DFT results

Q: What does HSE06 give for the complex formed by F at the O position and N at the O position in ordered Hf<sub>0.5</sub>Zr<sub>0.5</sub>O<sub>2</sub> [Pc, monoclinic] (polar orthorhombic phase, Hf and Zr in alternate (001) planes, charge -1, spin 1/2, on the O site with 1 Hf and 2 Zr at a mean 2.11 Å and the O site with 2 Hf and 2 Zr at a mean 2.19 Å, about C1 symmetry, nucleus: Zr with 6 O at 2.11 to 2.41 Å and 1 F at 2.17 Å, with the most spin) (remark: hardly checked against measurements for such a metal; much of the isotropic part may be the PAW potential's error; the isotropic part is numerically unsure by about 3 MHz; the orbital term is left out, and may be large; the isotropic part lacks core polarization)?
A: The smallest-magnitude principal value of the ⁹¹Zr hyperfine tensor is 55.3 MHz, the ⁹¹Zr hyperfine interaction tensor eigenvalue of second-largest magnitude is 83.3 MHz and the A(⁹¹Zr) principal value (largest in magnitude) is 105 MHz.

Task: estimate the HSE06 result for N at the O position in zircon-type ZrSiO<sub>4</sub> (charge +3, spin 1, about C1 symmetry, nucleus: Zr with 8 O at 2.02 to 2.71 Å, 3.68 Å from the atom with the most spin) (remark: this charge is never the stable one; a lower, rearranged state exists; the isotropic part is numerically unsure by about 3 MHz; the isotropic part lacks core polarization).
Answer: smallest-magnitude principal value of the ⁹¹Zr hyperfine tensor -0.39 MHz, ⁹¹Zr hyperfine interaction tensor eigenvalue of second-largest magnitude -0.55 MHz and A(⁹¹Zr) principal value (largest in magnitude) -2.20 MHz